DFT results

r2SCAN+rVV10 run on Ta₂MoSe₄Te₂ in No. 156 finished: DOS within ~0.4 eV of EF = 0.567 states/eV per atom
rev-vdW-DF2 run on TaS2 in R-3m, Na substituting for Ta, 1 in 8 finished: DOS within ~0.4 eV of EF = 0.406 states/eV per atom
r2SCAN+SOC run on Sr₂Mg₃GaSn₄ in No. 115 finished: DOS within ~0.4 eV of EF = 0.246 states/eV per atom
DFT (PBEsol) run on Y8SiTe3Se3 in R-3m, Br substituting for Se, 1 in 6 finished: DOS within ~0.4 eV of EF = 0.462 states/eV per atom
r2SCAN meta-GGA run on TaIrSi in Pnma, Ti substituting for Ta, 1 in 8 finished: DOS within ~0.4 eV of EF = 0.333 states/eV per atom
HISS run on HfZrC₂ in No. 164 finished: DOS within ~0.4 eV of EF = 0.095 states/eV per atom
HSE06 hybrid DFT run on La₄AgAl in No. 123, neutral Al-on-La antisite (Al_La) (next to 4 Ag, 1 Al and 9 La), 24 atoms/cell finished: DOS within ~0.4 eV of EF = 0.882 states/eV per atom
r2SCAN meta-GGA run on Au₂Bi₃ in No. 194 finished: DOS within ~0.4 eV of EF = 0.378 states/eV per atom
optB88-vdW run on ScZrIrAg in F-43m, neutral Ag vacancy, 32-atom cell finished: DOS within ~0.4 eV of EF = 0.791 states/eV per atom
WC run on Zr6VTe2 in P-62m, Br substituting for Te, 25% Br finished: DOS within ~0.4 eV of EF = 0.960 states/eV per atom
DFT-LDA run on Ag₃In₅Sn in No. 8, neutral vacancy on the In sublattice (V_In) (site 2 of 5), 27 atoms/cell finished: DOS within ~0.4 eV of EF = 0.419 states/eV per atom
r2SCAN+SOC run on SrPd₄Ag in No. 216, Zr at the Sr position (Zr_Sr), 1/4 substitution finished: DOS within ~0.4 eV of EF = 0.617 states/eV per atom